When NbO4Ti in P21/c is calculated with PBE, the unit-cell parameter a is 5.631 angstrom, the unit cell dimension b is 4.769 angstrom, the cell length c is 5.650 angstrom, the volumetric mass density is 4.968 g/cm3, the average distance from each atom to its closest neighbor is 2.004 angstrom and the conventional unit cell angle β is 115.6 degrees. When Cd_Al (site 2 of 3) in Al3As7Ga4 in R3m (1 in every 9 substituted) is calculated with r²SCAN, the unit-cell parameter a is 4.024 angstrom, the cell length c is 68.93 angstrom, the ⟨dNN⟩ (dopant site, 4-fold coordination) is 2.598 angstrom and the volume change per atom is 0.905 %. We ran PBE on Al2GaN3 in Cm and found that its unit-cell parameter a is 11.58 angstrom, its unit cell dimension b is 3.157 angstrom and its cell length c is 7.477 angstrom. When K2NbO6Ta in Fm-3m is calculated with PBE, the unit-cell parameter a is 8.054 angstrom, the volumetric mass density is 5.696 g/cm3, the average distance from each atom to its closest neighbor is 2.180 angstrom and the avg. distance from K to its 12 NNs is 2.848 angstrom. We ran r²SCAN on As4GeSiZn2 in I-4 and found that its unit-cell parameter a is 5.645 angstrom and its cell length c is 11.04 angstrom. When PtTe2 in P-3m1 is calculated with PBEsol, the unit-cell parameter a is 4.045 angstrom and the cell length c is 5.122 angstrom. Measurements on it find a = 4.01, c = 5.2 Å (CdI2 type (C6)). When Zn_Ga in Ga2S2Te in I41md (doped with 6.25% zinc) is calculated with PBEsol, the unit-cell parameter a is 7.059 angstrom, the cell length c is 10.18 angstrom, the ⟨dNN⟩ (dopant site, 4-fold coordination) is 2.412 angstrom and the volume change per atom is -0.399 %. When Zn_Hg in HgPt3 in Pm-3m (1 in every 8 substituted) is calculated with r²SCAN, the unit-cell parameter a is 4.022 angstrom, the ⟨dNN⟩ (dopant site, 12-fold coordination) is 2.782 angstrom and the volume change per atom is -1.189 %. When Cu_Ni in Ni2Si2Y in I4/mmm (doped with 10% copper) is calculated with PBE, the unit-cell parameter a is 3.974 angstrom, the cell length c is 9.580 angstrom, the ⟨dNN⟩ (dopant site, 4-fold coordination) is 2.364 angstrom and the volume change per atom is 0.492 %. When HfZrO4 in Pban is calculated with PBE, the unit-cell parameter a is 5.100 angstrom, the unit cell dimension b is 5.254 angstrom, the cell length c is 5.099 angstrom, the volumetric mass density is 8.111 g/cm3, the average distance from each atom to its closest neighbor is 2.062 angstrom and the avg. distance from Zr to its 4 NNs is 2.086 angstrom. When SrMgSe2 in R-3m (under -1.5% of biaxial strain in the (0001) plane ({111} on the underlying cubic axes)) is calculated with PBEsol, the unit-cell parameter a is 4.063 angstrom and the cell length c is 20.39 angstrom. When Sc_Zr in CoNiSi2Zr in I-4m2 (1 in every 5 substituted) is calculated with PBEsol, the unit-cell parameter a is 3.715 angstrom, the cell length c is 9.653 angstrom, the ⟨dNN⟩ (dopant site, 16-fold coordination) is 2.959 angstrom and the volume change per atom is 0.116 %. When cubic Ca3Cl3P is calculated with PBE, the unit-cell parameter a is 5.712 angstrom. When Ca3Cl3P (Pm-3m) is measured, a = 5.683 Å (Mg3NF3 type, powder, X-ray diffraction). We ran PBEsol on FeTi in Pm-3m and found that its unit-cell parameter a is 2.912 angstrom, its volumetric mass density is 6.973 g/cm3, its average distance from each atom to its closest neighbor is 2.522 angstrom and its avg. distance from Fe to its 8 NNs is 2.522 angstrom. As measured, it has a = 2.976 Å (bcc) and a density of 6.5 g/cm³ (CsCl type). We ran PBEsol on Ge_Al in Al2LaO6Y in R32 (1 in every 8 substituted) and found that its unit-cell parameter a is 5.313 angstrom, its cell length c is 12.92 angstrom, its ⟨dNN⟩ (dopant site, 6-fold coordination) is 1.894 angstrom and its volume change per atom is 0.627 %. When Bi_Ge (site 2 of 6) in GeSi in Cm (doped with 8.33% bismuth) is calculated with PBEsol, the unit-cell parameter a is 9.693 angstrom, the unit cell dimension b is 3.945 angstrom, the cell length c is 15.36 angstrom, the ⟨dNN⟩ (dopant site, 4-fold coordination) is 2.675 angstrom and the volume change per atom is 3.153 %. We ran rev-vdW-DF2 on Pb4S3SnTe2 in Cm and found that its unit-cell parameter a is 7.536 angstrom, its unit cell dimension b is 4.351 angstrom and its cell length c is 17.92 angstrom. We ran r²SCAN on Ga_Si in Si2TiW in P-6m2 (doped with 12.5% gallium) and found that its unit-cell parameter a is 2.953 angstrom, its cell length c is 7.904 angstrom, its ⟨dNN⟩ (dopant site, 12-fold coordination) is 2.824 angstrom and its volume change per atom is 0.618 %. We ran PBE on GeHfO4 in Cmmm and found that its unit-cell parameter a is 6.549 angstrom, its unit cell dimension b is 6.692 angstrom, its cell length c is 3.070 angstrom, its volumetric mass density is 7.779 g/cm3, its average distance from each atom to its closest neighbor is 1.952 angstrom and its separation of the closest pair of atoms is 1.905 angstrom. When Bi_Mo (site 2 of 2) in Mo3S8W in Imm2 (1 in every 6 substituted) is calculated with rVV10, the unit-cell parameter a is 3.324 angstrom, the unit cell dimension b is 24.51 angstrom, the cell length c is 5.759 angstrom, the ⟨dNN⟩ (dopant site, 6-fold coordination) is 2.658 angstrom and the volume change per atom is 5.332 %. When In_Pt (next to 6 Se) in Pt3S2Se4 in P-3m1 (1 in every 12 substituted) is calculated with PBE+D3(BJ), the unit-cell parameter a is 3.718 angstrom, the cell length c is 14.49 angstrom, the ⟨dNN⟩ (dopant site, 6-fold coordination) is 2.677 angstrom and the volume change per atom is 1.668 %. We ran PBE on BBeTi in P-6m2 and found that its unit-cell parameter a is 3.275 angstrom, its cell length c is 3.153 angstrom, its volumetric mass density is 3.837 g/cm3, its average distance from each atom to its closest neighbor is 2.081 angstrom and its separation of the closest pair of atoms is 1.891 angstrom. When CoFe in R-3m is calculated with PBE, the unit-cell parameter a is 2.535 angstrom, the cell length c is 12.24 angstrom, the volumetric mass density is 8.389 g/cm3, the average distance from each atom to its closest neighbor is 2.511 angstrom and the separation of the closest pair of atoms is 2.511 angstrom. Measurements on CoFe (phase not stated) find a density of 8.3 g/cm³ (Permendur, nominal 50% Co). When hcp Al in P63/mmc is calculated with PBE, the unit-cell parameter a is 2.859 angstrom, the cell length c is 4.710 angstrom, the volumetric mass density is 2.688 g/cm3, the average distance from each atom to its closest neighbor is 2.859 angstrom and the separation of the closest pair of atoms is 2.859 angstrom. Measurements on Al (Fm-3m) find a density of 2698 kg/m³ (293 K).